Calculated properties

Mg4ScPS4 in I4/m by diffusion Monte Carlo on cohesion (with LDA's fixed nodes, against r2SCAN) → DMC correction to the cohesive energy -0.10 eV per atom